Simulation summary

Al₃Pd₅ (Cmmm, No. 65), cell parameters taken from Ni₅Al₃ by DFT (r2SCAN) -> mean distance to the nearest neighbour 2.423 Å, mean distance from the Pd site to its first shell of neighbours 2.546 Å
ordered Y₂P₀.₅As₀.₅Bi (P2/m, No. 10), cell parameters taken from Sc₄PAsBi₂ by DFT (r2SCAN) -> mean distance to the nearest neighbour 2.792 Å, mean distance from the Y site to its 6 nearest neighbours 2.852 Å
wolframite-type scandium niobate, cell parameters taken from InNbO₄ by DFT (r2SCAN) -> mean distance to the nearest neighbour 1.958 Å, mean distance from the Sc site to its 6 nearest neighbours 2.154 Å
C₅Ti₄ (I4/m, No. 87), cell parameters taken from Ti₄O₅ by DFT (r2SCAN) -> mean distance to the nearest neighbour 2.037 Å, mean distance from the C site to its first shell of neighbours 2.075 Å
C₂N₃Zr₅ (P6̄m2, No. 187), cell parameters taken from Nb₅C₂N₃ by DFT (r2SCAN) -> mean distance to the nearest neighbour 2.233 Å, mean distance from the Zr site to its 6 nearest neighbours 2.244 Å
C₂SiTi (R3m, No. 160), uniaxial strain ∥ [0001]: +1%, transverse dimensions constant by DFT (r2SCAN) -> mean distance to the nearest neighbour 1.939 Å, shortest distance from C to its first shell of neighbours 1.911 Å, longest distance from C to its first shell of neighbours 2.101 Å
ordered Ge₀.₂Si₀.₈C (I4̄m2, No. 119), cell parameters taken from SnSi₄C₅ by DFT (r2SCAN) -> mean distance to the nearest neighbour 1.937 Å, mean distance from the Ge site to its 4 nearest neighbours 1.999 Å
Bi₂CdK₂Sn (P3m1, No. 156), cell parameters taken from K₂PbSnBi₂ by DFT-PBEsol -> mean distance to the nearest neighbour 3.125 Å, mean distance from the Cd site to its 3 nearest neighbours 2.730 Å
Bi₄O₇ (P1̄, No. 2), +3% (100) biaxial strain, out-of-plane dimension fixed by DFT (r2SCAN) -> mean distance to the nearest neighbour 2.129 Å, shortest distance from Bi to its first shell of neighbours 2.067 Å, longest distance from Bi to its first shell of neighbours 2.948 Å
CdI2-type hafnium diselenide, applied [11̄00]–[112̄0] shear of +3.6% by r2SCAN+D3(BJ) -> mean distance to the nearest neighbour 2.647 Å, shortest distance from Hf to its first shell of neighbours 2.647 Å, longest distance from Hf to its first shell of neighbours 2.678 Å
F₆MoSr (I4/m, No. 87), uniaxial strain ∥ [110]: +2%, transverse dimensions constant by DFT (r2SCAN) -> mean distance to the nearest neighbour 2.014 Å, shortest distance from Sr to its first shell of neighbours 2.397 Å, longest distance from Sr to its first shell of neighbours 2.509 Å
AlGaS₂Se (Cm, No. 8), uniaxial strain ∥ [010]: +2.4%, transverse dimensions constant by DFT (r2SCAN) -> mean distance to the nearest neighbour 2.266 Å, shortest distance from S to its first shell of neighbours 2.181 Å, longest distance from S to its first shell of neighbours 2.333 Å
CuAu-ordered Ga₀.₅Al₀.₅N (P4̄m2, No. 115), applied [100]–[001] shear of +2.25% by DFT (r2SCAN) -> mean distance to the nearest neighbour 1.900 Å, shortest distance from Ga to its first shell of neighbours 1.942 Å, longest distance from Ga to its first shell of neighbours 1.961 Å
AlCu₂Mn (Fm3̄m, No. 225), cell parameters taken from MnNi₂Al by DFT (r2SCAN) -> mean distance to the nearest neighbour 2.496 Å, mean distance from the Cu site to its 8 nearest neighbours 2.496 Å
Cu₂GeS₃TeZn (Cm, No. 8), applied [001]–[010] shear of +4.5% by hybrid DFT (HSE06) -> mean distance to the nearest neighbour 2.326 Å, shortest distance from Cu to its first shell of neighbours 2.314 Å, longest distance from Cu to its first shell of neighbours 2.591 Å
AlCaLi (P6̄2m, No. 189), cell parameters taken from CaMgAl by DFT (r2SCAN) -> mean distance to the nearest neighbour 3.023 Å, mean distance from the Li site to its 12 nearest neighbours 3.308 Å
GaMn (P2₁3, No. 198), cell parameters taken from MnSi by DFT (r2SCAN) -> mean distance to the nearest neighbour 2.414 Å, mean distance from the Ga site to its 13 nearest neighbours 2.614 Å
silver metaphosphate (AgPO₃) (C2/m, No. 12), cell parameters taken from AgAsO₃ by DFT (r2SCAN) -> mean distance to the nearest neighbour 1.882 Å, mean distance from the P site to its 6 nearest neighbours 1.794 Å
HfNb2Mo (P4/mmm), +3% shear strain between [001] and [100] by DFT (r2SCAN) -> mean distance to the nearest neighbour 2.789 Å, shortest distance from Nb to its first shell of neighbours 2.724 Å, longest distance from Nb to its first shell of neighbours 3.247 Å
CuRh₂Sn (P4/mmm, No. 123) by DFT (r2SCAN) -> mean distance to the nearest neighbour 2.671 Å, lattice constant a 4.294 Å, lattice constant c 3.178 Å, mean distance from the Rh site to its 12 nearest neighbours 2.793 Å
CoNi5 (P4/mmm), +1.6% uniaxial strain along [110], other dimensions held by DFT (r2SCAN) -> mean distance to the nearest neighbour 2.463 Å, shortest distance from Ni to its first shell of neighbours 2.454 Å, longest distance from Ni to its first shell of neighbours 2.494 Å
Hf₂Mo (Cmcm, No. 63), cell parameters taken from Ta₂Mo by DFT (r2SCAN) -> mean distance to the nearest neighbour 2.650 Å, mean distance from the Hf site to its 14 nearest neighbours 3.013 Å
Al₂AuNb (P4/mmm, No. 123), cell parameters taken from NbRhAl₂ by DFT (r2SCAN) -> mean distance to the nearest neighbour 2.672 Å, mean distance from the Au site to its 8 nearest neighbours 2.643 Å
Al₂SeSn (I4̄2d, No. 122), cell parameters taken from Al₂SnTe by DFT (r2SCAN) -> mean distance to the nearest neighbour 2.694 Å, mean distance from the Se site to its 4 nearest neighbours 2.686 Å
CrFeCoGa (F-43m), on the lattice of CrFeCoSi by DFT (r2SCAN) (remark: doubtful: the cells may be in different spin or electronic states, so their differences needn't come from the stated change) -> mean distance to the nearest neighbour 2.446 Å, mean distance from the Ga site to its 8 nearest neighbours 2.446 Å
magnesium orthotitanate (Mg₂TiO₄) (P3̄m1, No. 164), applied [11̄00]–[0001] shear of +3% by DFT (r2SCAN) -> mean distance to the nearest neighbour 1.884 Å, shortest distance from Mg to its first shell of neighbours 1.986 Å, longest distance from Mg to its first shell of neighbours 2.249 Å
Ag₂Cl₆Zr (R3̄, No. 148), +2% (0001) biaxial strain, out-of-plane dimension fixed by r2SCAN+D3(BJ) -> mean distance to the nearest neighbour 2.509 Å, shortest distance from Zr to its first shell of neighbours 2.480 Å, longest distance from Zr to its first shell of neighbours 2.480 Å
Ni₅Pb (Cmmm, No. 65), cell parameters taken from Ni₅Ge by DFT (r2SCAN) -> mean distance to the nearest neighbour 2.397 Å, mean distance from the Pb site to its 12 nearest neighbours 2.531 Å
Br₆Li₂RbSb (R3̄, No. 148), +1.6% (0001) biaxial strain, out-of-plane dimension fixed by hybrid DFT (HSE06) -> mean distance to the nearest neighbour 2.830 Å, shortest distance from Li to its first shell of neighbours 2.744 Å, longest distance from Li to its first shell of neighbours 2.869 Å
GaNaSe₂ (R3̄m, No. 166), cell parameters taken from InGaSe₂ by DFT (r2SCAN) -> mean distance to the nearest neighbour 2.800 Å, mean distance from the Na site to its 6 nearest neighbours 3.060 Å
HgInPTe (R3m, No. 160), +3% (101̄0) biaxial strain, out-of-plane dimension fixed by DFT (r2SCAN) -> mean distance to the nearest neighbour 2.645 Å, shortest distance from P to its first shell of neighbours 2.529 Å, longest distance from P to its first shell of neighbours 2.672 Å
Ge₃S₅Se (Cm, No. 8), +3% (001) biaxial strain, out-of-plane dimension fixed by r2SCAN+rVV10 -> mean distance to the nearest neighbour 2.410 Å, shortest distance from Se to its first shell of neighbours 2.526 Å, longest distance from Se to its first shell of neighbours 2.545 Å